Computed values

[RPBE] Si (Fd-3m), in biaxial tension in (100), equal strains in the plane, free along its normal: mean in-plane Cauchy stress at a biaxial strain of 12% = 13.1 GPa, mean in-plane Cauchy stress at a biaxial strain of 14% = 14.1 GPa, mean in-plane Cauchy stress at a biaxial strain of 16% = 14.5 GPa, mean in-plane Cauchy stress at a biaxial strain of 18% = 14.5 GPa
[DFT-PBEsol] Al2O3 (R-3c), corundum-type structure, in biaxial tension in (11-20), equal strains in the plane, free along its normal: mean in-plane Cauchy stress at a biaxial strain of 0.8% = 3.90 GPa, mean in-plane Cauchy stress at a biaxial strain of 2% = 9.30 GPa, mean in-plane Cauchy stress at a biaxial strain of 4% = 17.0 GPa, mean in-plane Cauchy stress at a biaxial strain of 6% = 23.2 GPa, mean in-plane Cauchy stress at a biaxial strain of 8% = 27.9 GPa